DFT results

According to r2SCAN, an added In atom in a-NbN (optimized from starting points in the largest free-volume pockets, avg. over sites) (remark: a learned potential made the glass) has an atoms-in-molecules (AIM) charge on In in its relaxed site of 0.19 e, a Bader volume of In at its equilibrium site of 19.4 Å^3, an on-site magnetic moment of indium in its relaxed configuration of 0 Bohr magnetons and a shortest In–X distance (X = any atom), relaxed geometry of 2.32 angstrom.

At the r2SCAN level, Mg on In's site next to O on P's site in zinc-blende InP [F-43m] (charge 0) shows a Bader effective charge of an individual In atom at a distance of 2.8 Å from the defect center of 0.95 e, an average Bader charge of 2 In atoms 2.9 Å from the defect center of 0.95 e, an average Bader charge of 3 P atoms 3.2 Å from the defect center of -1.03 e, an average Bader charge of 5 P atoms 4.2 Å from the defect center of -0.83 e, an average Bader charge of 2 In atoms 4.4 Å from the defect center of 0.81 e and an average Bader charge of 3 P atoms 5.0 Å from the defect center of -0.83 e.

According to r²SCAN on r²SCAN+rVV10 geometries, a surface In atom (bonded to 5 O, and to O of the adsorbate; 1.0 Å below the adsorbate-free surface's top heavy atom; one of 2 alike) beside intact adsorbed acetylacetone (enol) on uncovered (111) face of In₂O₃ in its bixbyite form (adsorbate coverage of 0.56 per nm²) (remark: at best metastable, as a reacted form is lower) has a Bader charge on In in the ground state of 1.92 e and an In Bader charge (core-hole state, incl. hole charge) of 2.37 e.

According to r2SCAN, an added In atom in titanium disilicide [No. 70] (kick-out configuration on an Si site) has a Bader charge on In of -0.04 e, an In magnetic moment of 0 Bohr magnetons, an Ω_rel of 28.2 Å^3, a nearest In–Si separation of 2.63 angstrom and a nearest In–Ti separation of 2.70 angstrom.